Simulation summary

formula  space group  theory  ΔEf [eV per atom]
Rb2ZnSnSe4  I-42m  r2SCAN+rVV10  -1.0